Computed values

rhombohedral ordered Hf₀.₄Ti₀.₆C in R3̄m, -1% biaxial strain in the (0001) plane by PET-MAD-S 1.6 (machine-learned potential) -> energy relative to the unstrained cell 3.706 meV/atom, mean in-plane stress, positive in tension -5.382 GPa
NbMoV2O8 in Pmmm, +1.6% biaxial strain in the (001) plane, other dimensions held by SevenNet-l3i5 (machine-learned potential) -> energy relative to the unstrained cell 7.420 meV/atom, mean in-plane stress, positive in tension 3.521 GPa
tetragonal tin silicide SnSi₅ in I4̄m2, -3.6% uniaxial strain along [100] by MACE-MPA-0 (machine-learned potential) -> energy relative to the unstrained cell 9.471 meV/atom, uniaxial stress, positive in tension -3.634 GPa
trigonal TaW₂SnSe₃S₅ in P3m1, +1.6% biaxial strain in the (0001) plane by vdW-DF-cx (remark: doubtful: it includes the strain energy of another functional's geometry) -> energy relative to the unstrained cell 5.250 meV/atom